Within DFT (PBEsol), the band of the twist of CH2 bonded to C and N (3 modes per cell) at the reacting site after the step Si-H* + Hf(NEtMe)4 → Si-Hf(NEtMe)3* + HNEtMe on fully H-covered Si(111) surface (one terminal H per first-layer Si) (1.2 nm² cell) (remark: not checked against measurements; the product may have lower forms) is found to have a surface-normal component of the infrared intensity per cell of 1.0 km/mol.